DFT results

YZnGa in P63/mmc, r2SCAN structure
functional: r²SCAN+SOC + Boltzmann transport with a constant relaxation time
remark: the same calculation in r2SCAN missed its lab check on Hall coefficients for a constant mean free path; a component's sign depends on the scattering that is assumed
ordinary weak-field Hall coefficient at 295 K (negative if electron-like) (field along a): 2.42 ×10⁻¹⁰ m³/C
ordinary weak-field Hall coefficient at 295 K (negative if electron-like) (field along c): 3.77 ×10⁻¹⁰ m³/C
ordinary weak-field Hall coefficient at 295 K (negative if electron-like) (averaged over directions): 2.87 ×10⁻¹⁰ m³/C

Ta2B in I4/mcm, r2SCAN structure
functional: PBEsol + Boltzmann transport with a constant relaxation time
remark: the same calculation in r2SCAN missed its lab check on Hall coefficients for a constant mean free path; the lattice has imaginary phonons at 295 K in one or more functionals; so anisotropic that a polycrystal's value can lie far from the mean
ordinary weak-field Hall coefficient at 295 K (negative if electron-like) (field along a): -1.48 ×10⁻¹⁰ m³/C
ordinary weak-field Hall coefficient at 295 K (negative if electron-like) (field along c): 0.716 ×10⁻¹⁰ m³/C
ordinary weak-field Hall coefficient at 295 K (negative if electron-like) (averaged over directions): -0.745 ×10⁻¹⁰ m³/C